When near-interfacial V_O defect with one N atom added, a-Al2O3 on a-InGa3Zn2O8 (5.2 angstroms inside the Al2O3 (amorphous) from interface 1) is calculated with HSE06 (remark: one site in one model; the defect moves or rebonds away from this site; includes a wider rearrangement of the stack; this method missed its lab check), the ε(+5/+3) − E_VBM, a-InGa3Zn2O8 is 1.60 eV.